Task: estimate the r2SCAN+rVV10 result for tetragonal lithium bismuth magnesium oxide LiBiMgO$_4$ (P4$_1$22, #91).
Answer: shear modulus μ 46 GPa and elastic modulus 121 GPa

Q: What does HSE give for triclinic MgNiAl$_6$V$_8$O$_{32}$ (P1, #1)?
A: The calculated band gap E$_g$ is 2.48 eV.

Task: estimate the r²SCAN result for the (0001) surface of Hf5N6 (P-3m1) (remark: on (0001), with the saddle 0.09 eV below the gas).
Answer: H$_2$O dissociation barrier starting from the gas-phase molecule at the r2SCAN level 0.00 eV

Task: estimate the r²SCAN result for rhombohedral aluminum germanide Al$_6$Ge$_5$ (R$\bar{3}$c, #167).
Answer: atomic volume 20.1 Å^3/atom